BaPb2V6O18 (C2), under +1.5% shear between [001] and [010] by PET-OMAD-S+D3(BJ) (machine-learned potential) (remark: without LO-TO splitting) -> maximum zone-center phonon frequency (no LO-TO splitting) 962 cm^-1